First-principles data

Cu segregated at the Σ9 (221)[1-10] symmetric tilt grain boundary in bcc Mo, replacing molybdenum 0.8 Å from the grain-boundary plane, one solute atom for every 0.89 nm² by r2SCAN (remark: this method missed its lab check) => E_seg vs. substitutional solute in bulk Mo (E_seg < 0: segregation favored) -1.04 eV